At the DD-PBE0 on HSE06 geometries level, a complex of a hydrogen interstitial defect and a substitutional zinc impurity in elemental silicon (charge 0, spin 1/2, about C1 symmetry, nucleus: Si with 4 Si at 2.35 to 2.36 Å, 3.76 Å from the atom with the most spin) (remark: probably depends on the cell's size) shows a net spin on the atom (in its Voronoi cell) of 0.022 electrons. According to HSE06, carbon-site boron in 4H-carborundum (4H polytype, charge 0, spin 1/2, on the quasi-cubic site of C, about C1 symmetry, nucleus: Si with 4 C at 1.88 to 1.90 Å, 4.77 Å from the atom with the most spin, mean of 2 alike) has a net spin on the atom (in its Voronoi cell) of 0.012 electrons, a net s spin on the atom (in its PAW sphere) of -0.001 electrons, a net p spin on the atom (in its PAW sphere) of 0.007 electrons and a net d spin on the atom (in its PAW sphere) of 0.005 electrons. At the DD-PBE0 on HSE06 geometries level, a nickel interstitial defect in monoclinic hafnium(IV) oxide (charge -1, spin 1/2, about C1 symmetry, nucleus: Ni with 3 O at 1.94 to 2.14 Å and 5 Hf at 2.56 to 2.71 Å, part of the defect and with the most spin) (remark: this charge is never the stable one) shows a net spin on the atom (in its Voronoi cell) of 0.630 electrons. According to HSE06, a complex of silicon-site tin and oxygen-site fluorine in quartz (silicon(IV) oxide) in P3₂21, No. 154 (charge 0, spin 1/2, about C1 symmetry, nucleus: Si with 4 O at 1.59 to 1.62 Å, 3.31 Å from the atom with the most spin) has a net spin on the atom (in its Voronoi cell) of 0.005 electrons, a net s spin on the atom (in its PAW sphere) of 0.001 electrons, a net p spin on the atom (in its PAW sphere) of 0.002 electrons and a net d spin on the atom (in its PAW sphere) of 0.002 electrons. According to HSE06, a complex of an oxygen interstitial defect and nitrogen-site carbon in β-trisilicon tetranitride (charge +2, spin 1/2, on the N site with 3 Si at a mean 1.73 Å, about C1 symmetry, nucleus: Si with 3 N at 1.70 to 1.72 Å and 1 C at 1.85 Å, 1.85 Å from the atom with the most spin) has a net spin on the atom (in its Voronoi cell) of 0.001 electrons, a net s spin on the atom (in its PAW sphere) of -0.004 electrons, a net p spin on the atom (in its PAW sphere) of -0.010 electrons and a net d spin on the atom (in its PAW sphere) of 0.004 electrons.